Calculated properties

We ran PBEsol at r2SCAN's lattice on Y on Al's site next to interstitial H in wurtzite AlN (P63mc) (charge +1, Cs symmetry, local vibrational mode: the 3rd highest of 4, a bend or wag of H across its bond to N) and found that its harmonic wavenumber is 935 cm^-1.
We ran r2SCAN+rVV10 on the band of the O-H stretch of OH bonded to Hf (the 2nd highest in wavenumber of 3 such; one mode per cell) at the reacting site before the step Hf-O-H* + GaMe3 → Hf-O-GaMe2* + CH4 (earlier: HfCl4 binds at O-H and loses Cl as HCl, then H2O replaces the grafted group's Cl with OH, releasing HCl (three times)) on (101)-oriented alpha-cristobalite SiO2 with 4.9 Q3 Si-OH surface sites per nm² (1.6 nm² cell) (remark: such values missed their lab check in r2SCAN+rVV10) and found that its harmonic wavenumber is 3852 cm^-1, its band position with Morse anharmonic correction is 3667 cm^-1 and its harmonic frequency ω of the deuterated analog (D for H) is 2806 cm^-1.
We ran r2SCAN+rVV10 on the band of the bend of GeH bonded to Ge and two Si (2 modes per cell) at the reacting site after the step GeH4(g) → GeH3* + H* (at two bonded surface atoms (bare Ge and bare Ge)) on otherwise H-terminated Si(110) (1.3 nm² cell) (remark: the product may have lower forms) and found that its intensity-weighted band center in the harmonic approximation is 576 cm^-1 and its harmonic frequency ω of the deuterated analog (D for H) is 412 cm^-1.
When the band of the antisymmetric N-C stretch of CH3 bonded to N (mixed with the rock of CH3 bonded to N; the 3rd highest in wavenumber of 3 such; 3 modes per cell) at the reacting site after the step Ti(NMe2)4 → Ti(NMe2)3* + NMe2* on clean Ir(111) (1.0 nm² cell) is calculated with r2SCAN+rVV10 (remark: such values missed their lab check in r2SCAN+rVV10; the product may have lower forms), the intensity-weighted band center in the harmonic approximation is 1025 cm^-1 and the harmonic frequency ω of the deuterated analog (D for H) is 806 cm^-1.